DFT results

Calculations on the Se-substituted N dangling bond (two Ga and one Al back-bond) near the interface of Si3N4 grown on the polar faces of Al0.25Ga0.75N (1.1 Å from the Si3N4/N-face Al0.25Ga0.75N(000-1) interface (interface 2), on the Al0.25Ga0.75N side) with HSE06 (remark: one site in one model; a metastable level; the carrier is trapped on other atoms nearby; this method missed its lab check) yield an Et − Ev (-1/-2), Al0.25Ga0.75N of 3.61 eV.